Calculated properties

Calculations on the elementary step CH<sub>3</sub>CCH* + * → CH<sub>3</sub>CC* + H* on Ru(10-15) with rev-vdW-DF2 yield a d<sub>TS</sub>(C-H), breaking bond of 1.55 angstrom, a magnitude of the TS imaginary frequency with the slab atoms held fixed of 766 cm-1, a net adsorbate charge at the transition state from Bader analysis of -0.69 e and a ΔZPE‡ (forward) of -0.09 eV.